When Hg3NiO5 (C2/c) is calculated with r²SCAN+U, the net moment is 0.0 μB per atom.
We ran r²SCAN, of the electrons alone, at long wavelengths on ZrMo2O8 (C2/m) (remark: relaxed again to a c axis 8% shorter than its try's) and found that its birefringence is 0.189 and its refractive index is 2.054.
When MgB2N2 (R-3m) is calculated with HSE06, the calculated least direct gap is 5.61 eV.
When BaCu6O4 (Pnna) is calculated with r²SCAN+U, the volume is 15 Å³ per atom.
When Mg2PbBi2 (P-3m1) is calculated with r²SCAN+rVV10, the energy of formation is -0.2 eV per atom.
We ran r²SCAN+rVV10 on ScHf3S6 (C2/m) and found that its ratio of the second-greatest to the greatest of the three principal plasma energies is 0.95, its share of sunlight that a flat surface absorbs is 57 %, its transmittance of daylight through a film 10 nm thick is 77 %, its plasmonic quality −ε1/ε2 at 633 nm is 0.03, its reflectance at 633 nm is 28 % and its contrast of the reflectance between polarisations at 633 nm is 16 points.
We ran r²SCAN+rVV10 on CsInO2 (P4_12_12) and found that its density is 5.53 g/cm³ and its cohesive energy is 4.00 eV/atom.
We ran HSE06 on Ba3Tm4O9 (R32) (remark: 4f levels left out) and found that its calculated band gap is 4.9 eV.
We ran r²SCAN+rVV10 on Pb4Bi3 (P6_3/m) and found that its density is 11.25 g/cm³, its energy above competing phases is 57 meV/atom, its cohesive energy is 2.81 eV/atom and its states at Fermi level is 0.62 per eV per atom.
We ran r²SCAN on BC2P (I-42d) and found that its volume is 8 Å³ per atom.
We ran rev-vdW-DF2 on CsBi(CO3)2 (P-1) and found that its energy of formation is -1.6 eV per atom.
When the LuNiZnGe2 (112) surface (I-4m2) (ISPIN = 1) is calculated with PBEsol, the work function is 4.4 eV.